Simulation summary

crystal, system, theory, remark, result
the reaction Pt(CH3)2(Cp)* → Pt(CH3)(Cp)* + CH3* on Si-terminated PtSi(011) (axes b < a < c), -, harmonic transition-state theory on r2SCAN+rVV10//rev-vdW-DF2, the same calculation in rev-vdW-DF2 missed its lab check on barriers, log10 of the forward rate constant in s⁻¹ (200 °C) 7.6; log10 of the forward rate constant in s⁻¹ (300 °C) 8.5; log10 of the forward rate constant in s⁻¹ (400 °C) 9.1
bond-breaking step that turns adsorbed CH3CHCH into adsorbed CH3CCH plus hydrogen adatom on Al/Ru-terminated RuAl(110), -, harmonic transition-state theory on r2SCAN+rVV10//rev-vdW-DF2, the same calculation in rev-vdW-DF2 missed its lab check on barriers; the saddle is mainly another motion than the bond's breaking; the slab's lower magnetic state isn't used, "log10 of the forward rate constant in s⁻¹ (200 °C) 9.3; log10 of the forward rate constant in s⁻¹ (300 °C) 9.9; log10 of the forward rate constant in s⁻¹ (400 °C) 10.2; log10 of the backward rate constant in s⁻¹ (300 °C, per site at unit coverages) 0.8"
the reaction SiH3Cl* → SiH2Cl* + H* on Si-terminated tetragonal MoSi2(112) precovered with 9.7 CO per nm², 1.24 nm² cell, harmonic transition-state theory on rev-vdW-DF2, "this method missed its lab check on clean surfaces' barriers; the surface itself rearranges; the layer rearranges into a lower form than its reference; an adsorbed state may be short-lived; the layer has a lower arrangement that the search missed; counts from the reactant's rearranged layer; the top may be too high, as its layer is in a higher form than the reactant's; may include a further rebuilding of the surface", log10 of the forward rate constant in s⁻¹ (200 °C) -9.8; log10 of the forward rate constant in s⁻¹ (300 °C) -6.0; log10 of the forward rate constant in s⁻¹ (400 °C) -3.3
bond scission CH3OH(a) → CH2OH(a) + H(a) on Mo(321) with an ethylbenzene adlayer of 1.2 molecules/nm², "1.67 nm² cell, PhEt: ethylbenzene", harmonic transition-state theory on optB88-vdW//rev-vdW-DF2, the same calculation in rev-vdW-DF2 missed its lab check on clean surfaces' barriers, "log10 of the forward rate constant in s⁻¹ (200 °C) 6.1; log10 of the forward rate constant in s⁻¹ (300 °C) 7.2; log10 of the forward rate constant in s⁻¹ (400 °C) 7.9; log10 of the backward rate constant in s⁻¹ (300 °C, per site at unit coverages) 0.8"